DFT results

DFT (r2SCAN) predicts that SnMgAg2S4 (I-4, No. 82) (remark: signs depend on the cell's orientation) has a r63^ion of -1.84 pm/V, a r41^ion of -1.76 pm/V, a r51^ion of 0.03 pm/V and a r13^ion of -0.02 pm/V. hybrid DFT (HSE06) predicts that the O(1s) photoemission peak of hexagonal Dy2O3 has an EB referred to the valence-band maximum (VBM) of 526.26 eV. DFT (r2SCAN) predicts that PbBaSi2O6 (Cmcm, No. 63) has a frequency of the strongest IR mode of 958 cm⁻¹, an integrated molar absorption coefficient of the strongest IR band of 1966 km/mol, a total integrated IR intensity of 7548 km/mol and a highest polar longitudinal optical phonon frequency of 1160 cm⁻¹. r²SCAN+SOC gives electrons in antifluorite Rb2S (Fm-3m) a Seebeck coefficient α for a doping density of 1e+18/cm³ at 900 K of -506 μV K⁻¹, a Seebeck coefficient α for a doping density of 1e+19/cm³ at 900 K of -310 μV K⁻¹ and a Seebeck coefficient α for a doping density of 1e+20/cm³ at 900 K of -134 μV K⁻¹.